With harmonic transition-state theory on optB88-vdW//rev-vdW-DF2, we obtain for the reaction Al(CH3CH(CH2)CH3)3* → Al(CH3CH(CH2)CH3)2* + CH3CH(CH2)CH3* on Al-terminated θ-CuAl2(001) (remark: the same calculation in rev-vdW-DF2 missed its lab check on barriers; no saddle, as the path falls straight to the products) a log₁₀ of the forward rate constant kf (s⁻¹) at 200 °C of 10.4, a log₁₀ of the forward rate constant kf (s⁻¹) at 300 °C of 10.7, a log₁₀ of the forward rate constant kf (s⁻¹) at 400 °C of 11.0, a log10 of the backward rate constant in site⁻¹ s⁻¹ at 300 °C and unit coverages of 7.3 and a log10 of the reactive uptake coefficient per gas-surface collision at T = 300 °C of 0.0.
With transition-state theory on RPBE//r2SCAN+rVV10, we obtain for the ligand transfer F* + HCl → Cl* + HF, which hands Cl to the added Zr atom (originally bonded to 6 F) on β-ZrF4(100) with one additional formula unit of ZrF4 (lateral cell area of 1.54 nm²) (remark: r2SCAN+rVV10 missed its lab check on barriers; the products lie above the transition state; the saddle may be that of another motion) a base-10 logarithm of the forward rate per unoccupied site in s⁻¹, from the gas at 1 Torr, 150 °C of 2.7, a base-10 logarithm of the forward rate per unoccupied site in s⁻¹, from the gas at 1 Torr, 250 °C of 2.5 and a base-10 logarithm of the forward rate per unoccupied site in s⁻¹, from the gas at 1 Torr, 350 °C of 2.4.
With DD-r2SCAN, we obtain for a substitutional Sb impurity at the N site in wurtzite GaN (No. 186) (ground-state structure at each charge state q) (remark: not checked against measurements) an algebraically smallest eigenvalue of Pij, the elastic dipole tensor, in the +1 charge state with EF at the valence-band edge (positive if the crystal expands) of 26.2 eV, an intermediate principal double-force moment of the defect (elastic dipole, positive = expansive), charge +1, Fermi level at the top of the valence band of 31.9 eV and a largest principal value of the elastic dipole tensor in charge state +1 with the Fermi level at the VBM (positive for lattice expansion) of 32.7 eV.
Calculations on the product complex of the gas-phase reaction WF6 + Si(OH)2(OSiH3)2 → W(OSi(OH)(OSiH3)2)F5 + HF (singlet; second reactant: a molecular model of a geminal silanol; surface modeled: silica) with r2SCAN-D4//ωB97X-D3(BJ) (remark: not checked against measurements) yield a ΔH(298 K) relative to separated reactants of -42.5 kJ mol⁻¹.
With GGA-PBEsol, we obtain for a perovskite SrTiO3 supercell of 4 formula units with 2 Sr replaced by La and another 1 Sr removed (lowest arrangement found, stress-free, space group Amm2, pseudocubic axes a ≤ b ≤ c) (remark: the same calculation in r2SCAN+rVV10 missed its lab check; the cell is polar, so this may be a frozen ferroelectric's response; omits the quantum motion that keeps real SrTiO3 non-polar) a soft-mode frequency along the a axis of 35 cm⁻¹, a soft-mode wavenumber along b of 70 cm⁻¹, a soft-mode frequency along the c axis of 53 cm⁻¹, a fraction of the a-axis ionic permittivity due to the soft mode of 0.52, a relative contribution of the soft mode to the lattice dielectric constant along b of 0.16 and a fraction of the c-axis ionic permittivity due to the soft mode of 0.20.
Calculations on the gas-phase dissociative electron attachment e⁻ + BHBr2 → BBr2 + H⁻ with r2SCAN-D4//ωB97X-D3(BJ) (remark: not checked against measurements) yield a reaction threshold energy from thermochemistry at 0 K of 3.48 eV.
Calculations on the bond scission of adsorbed SiH2Cl that gives SiH2* and Cl* on rhodium (211) with rev-vdW-DF2 yield a breaking Si-Cl bond distance at the TS of 2.51 Å, a ν_imag of the transition state (magnitude, slab frozen) of 86 cm⁻¹, a net Bader charge of the adsorbate at the transition state of 0.40 e and a zero-point energy correction to the forward activation energy of -0.01 eV.
Calculations on Se adatom on a freestanding 2H-WSe2 monolayer with rev-vdW-DF2 (remark: not checked against measurements) yield a binding energy of the free neutral atom to the sheet (positive if bound) of 1.39 eV.
Calculations on the dissociative attachment of a free electron to NiFCl (gas phase, products NiF⁻ and Cl) with ωB97M-V//ωB97X-D3(BJ) (remark: not checked against measurements; a ground state's spin is unsure; an electronic state is unsure) yield a reaction threshold energy from thermochemistry at 0 K of 2.70 eV.
With r2SCAN+rVV10, we obtain for Hf0.5Zr0.5O2 in the orthorhombic Pbcn structure with 6.25% Sc and 6.25% Ta substitution on the cation sublattice (relaxed lattice parameters and positions (zero stress), one Hf14Zr14Sc2Ta2O64 SQS, no configurational averaging) an average effective coordination number of Ta of 5.7, an average bond length of Ta of 1.985 Å, an average effective coordination number of O of 2.9 and an average bond length of O of 2.079 Å.
Calculations on an H atom (neighbours Zn at 1.72 Å (which has 3 O), In at 1.82 Å (4 O); nearest O at 2.47 and 2.65 Å) at interstitial H (charge -1; as H on metal; nearest metals Zn at 1.7 Å, In at 1.8 Å, Zn at 3.0 Å, In at 3.2 Å and In at 3.3 Å) in amorphous In-Zn oxide (In:Zn = 2:1) with LAK on r2SCAN geometries (remark: such values missed their lab check, which had only other elements; a learned potential made the glass; usually not the lowest form at this charge) yield a ²H quadrupole coupling C_Q (eQV_zz/h) of 0.077 MHz and an EFG tensor asymmetry of 0.19.
With rev-vdW-DF2, we obtain for the splitting of surface-bound N2H4 into surface-bound NH2NH and H on the ruthenium (0001) surface already carrying 1.9 ethylcyclopentadienyl ligands per square nanometer (simulation cell of 1.59 nm² in the surface plane) (remark: not checked against measurements) a ΔE of reaction with adsorbates at infinite separation of -0.95 eV.
With LDA on r2SCAN+rVV10 geometries, we obtain for a free-standing (-101) film of 8 cation layers cut from monoclinic (P21/c) Hf0.5Zr0.5O2 (Hf and Zr in alternate planes, with 3 H2O taken up on each face per 35 Å² cell) (remark: not checked against measurements; sensitive to the arrangement of H) a magnitude of the vacuum-level offset between the two faces of 0.00 eV.
Calculations on W in an interstitial position in cubic SrTiO3 with DD-RSH-CAM (remark: a lower state may be missing; a further charge may be stable; this method missed its lab check) yield a highest stable charge q of 6 e and a lower limit of the stable charge states of 0.00 e.
Calculations on O in place of N at the 180° domain wall on (21-30) in wurtzite AlN (an IDB* with a kink every 2½ cells, whose step moves those kinks, at -2% biaxial strain across the polar axis, charge +1, one defect per 81 Å² of wall) with PBEsol on r2SCAN+rVV10 geometries (remark: not checked against measurements; uncorrected for its images' field, which can attract the wall) yield a binding energy of the defect to the domain wall, positive for attraction of 0.156 eV and an absolute difference in defect energy between the two domains of 0.000 eV.
Calculations on ZrVP (No. 62) (r²SCAN meta-GGA geometry, axes labelled c, a, b from longest to shortest) with r2SCAN + SOC + Boltzmann transport with a constant mean free path (remark: not checked against measurements) yield an orbital magnetoresistance with the field perpendicular to the current (three-axis average, field × mean free path = 100 T nm) of 4.1 %, an orbital magnetoresistance with the field perpendicular to the current (three-axis average, field × mean free path = 1000 T nm) of 110 %, an orbital LMR at B × MFP = 100 T nm (mean of three axes) of 1.3 % and an orbital LMR at B × MFP = 1000 T nm (mean of three axes) of 24 %.
Calculations on wurtzite Al0.83Sc0.17N alloyed with Gd at 16.7% of the cation sites (relaxed lattice parameters and positions (zero stress), one Al32Sc8Gd8N48 SQS, no configurational averaging) with GGA-PBEsol yield a longitudinal wave velocity along the c axis at constant electric displacement of 7.45 km/s.
Calculations on the reaction MoCl5 → MoCl4* + Cl* at a full inhibitor layer of p-toluidine (bound by toluidine → C7H8N* + ½ H2; 2.0 per nm²), less one molecule per cell, on clean W(110) (lateral cell area: 1.48 nm²) with rev-vdW-DF2//r2SCAN+rVV10 (remark: not checked against measurements; other bonds change too) yield an energy of the adsorbed products relative to the separated reactants of -7.18 eV.
Calculations on the dissociation of adsorbed cyclo[CH(SiH3)CHCHCHCH] into adsorbed Cp and SiH3 on the Si-terminated (112) surface of tetragonal MoSi2 with harmonic transition-state theory on RPBE//rev-vdW-DF2 (remark: the surface itself rearranges; a much lower path may exist) yield a log10 of the backward rate constant in site⁻¹ s⁻¹ at 300 °C and unit coverages of -0.3.
With r2SCAN+rVV10 with PBEsol's Born charges and ε∞, we obtain for Ruddlesden-Popper Ba2SnO4 (stress-free, space group I4/mmm, the ideal Ruddlesden-Popper cell's axes a ≤ b, single domain at 0 K and fixed strain) a static k-value in the a direction of 19.2, a static κ along the b axis of 19.2 and a static dielectric tensor component εcc of 13.0.
Calculations on an isolated pair of neutral Y and Os atoms (lowest electronic state found, relative to the separate atoms) with scalar-relativistic Hartree-Fock (remark: not checked against measurements) yield an interaction energy at a separation of 0.35 Å of 10012.2 eV, an interaction energy at a separation of 0.4 Å of 6887.0 eV, an interaction energy at a separation of 0.45 Å of 4840.3 eV, an interaction energy at a separation of 0.5 Å of 3421.5 eV, an interaction energy at a separation of 0.6 Å of 1812.6 eV and an interaction energy at a separation of 0.7 Å of 1041.6 eV.
With GGA-PBEsol, we obtain for a 3-atom Cu cluster on θ-TaN(0001), with a full layer of NH in the places of the next N (lowest flat-lying form) (remark: a lower flat form between the capping groups may have been missed; an idealized termination) a d_min(Cu-Cu) in the cluster of 2.25 Å, a d_min(H_surf) of 2.20 Å, a qB(cluster) of -0.34 e, a Σm_Hirshfeld over the cluster atoms (spin only) of 0.0 μB and an energy to detach the cluster from the support with its shape held frozen (positive if bound) of 1.18 eV.
Calculations on the gas-phase dissociation AlHEt2⁺ → AlHEt + C2H5⁺ with ωB97M-V//ωB97X-D3(BJ) (remark: not checked against measurements) yield a ΔE of dissociation at 0 K of 2.82 eV.
With RPBE-D3//r2SCAN+rVV10, we obtain for 2,2,6,6-tetramethyl-3,5-heptanedione (enol) adsorbed on amorphous Si3N4 with 4.3 NH2 and 4.3 NH per nm² (coverage 0.43 per nm², intact) (remark: not checked against measurements; one small patch, and a learned potential made the glass; the surface is metastable, as it has a lower form; at best metastable, as a reacted form is lower in r2SCAN+rVV10) an adsorption energy, negative when adsorption is favourable of -0.85 eV.